Within DFT-r2SCAN, the (110) surface of H6KRhSr (F-43m, no. 216) (slab thickness = 10.8 Å) is found to have an ionization potential of 5.14 eV.
Within r²SCAN+SOC, the (101) surface of SnGe2 (I41/amd) (8.2 Å film, hydrogen-capped) is found to have an ionization potential of 4.48 eV.
Within DFT-HSE06, the (11-20) surface of SrNiH6 (R-3m) (4.7 Å film) is found to have an ionization potential of 6.46 eV.
Within SG4, the (100) surface of Ba2MgAsSb (Cmc21) (9.5 Å film) is found to have an ionization potential of 3.40 eV.
Within r²SCAN+rVV10, the (110) surface of MgN2Zr (I41/amd, no. 141) (slab thickness = 14.1 Å) is found to have an ionization potential of 4.04 eV.
Within DFT-PBEsol, the (100) surface of PbSeSn4Te4 (I4/mmm, no. 139) (slab thickness = 8.8 Å) is found to have an ionization potential of 4.38 eV.
Within WC, a freestanding sheet of Br2S2Zr is found to have an ionization potential of 6.15 eV.
Within rVV10, a sheet of Pt4SSe4Te3 (Pm) (1 layer) (remark: doubtful) is found to have an ionization potential of 4.79 eV.
The (100) surface of Mn2O8Sn3 (C2/m, no. 12) (slab thickness = 10.0 Å) was studied in DFT-r2SCAN, where its ionization potential equals 4.70 eV.
The (010) surface of BaCuSbSe3 (P21/m, no. 11) (slab thickness = 6.2 Å) was studied in DFT-r2SCAN, where its ionization potential equals 4.23 eV.
The (010) surface of InN3Sc2 (Pmmn, no. 59) (slab thickness = 9.1 Å) was studied in DFT-HSE06, where its ionization potential equals 4.37 eV.
The (110) surface of In3NP2 (Cmc21, no. 36) (slab thickness = 7.7 Å) was studied in DFT-PBEsol, where its ionization potential equals 5.37 eV.